compound  space group  case  functional  result
orthorhombic Nb$_2$TiC$_2$  Immm, no. 71  -  BEEF-vdW  electronic DOS in a window of about ±0.2 eV centered on the Fermi energy 0.513 states/eV per atom
tetragonal Pt$_4$Mo  I4/m, no. 87  +1% biaxial strain in the (001) plane, other dimensions held  DFT-r2SCAN  electronic DOS in a window of about ±0.2 eV centered on the Fermi energy 0.896 states/eV per atom; energy difference ΔE with respect to the unstrained lattice 5.758 meV atom⁻¹; mean biaxial stress (tension positive) 5.853 GPa
hexagonal Ga$_5$CuSc$_3$  P$\bar{6}$2m, no. 189  -  HISS+SOC  electronic DOS in a window of about ±0.2 eV centered on the Fermi energy 0.344 states/eV per atom
ZrAl2Ga  I4/mmm  -  OFR2  electronic DOS in a window of about ±0.2 eV centered on the Fermi energy 0.304 states/eV per atom; average Fermi velocity 6.823 10⁵ m/s
orthorhombic NiSc$_2$As  Amm2, no. 38  -  DFT (LDA)  electronic DOS in a window of about ±0.2 eV centered on the Fermi energy 0.679 states/eV per atom; average Fermi velocity 2.562 10⁵ m/s
rhombohedral La$_3$N$_2$  R$\bar{3}$m, no. 166  -  LAK  electronic DOS in a window of about ±0.2 eV centered on the Fermi energy 0.574 states/eV per atom
tetragonal YSi$_2$  -  +1.5% biaxial strain in the (110) plane  DFT-PBEsol  electronic DOS in a window of about ±0.2 eV centered on the Fermi energy 0.397 states/eV per atom; energy difference ΔE with respect to the unstrained lattice 4.782 meV atom⁻¹; mean biaxial stress (tension positive) 2.685 GPa
Sn2S3Te  P3m1  -  revTPSS  electronic DOS in a window of about ±0.2 eV centered on the Fermi energy 0.233 states/eV per atom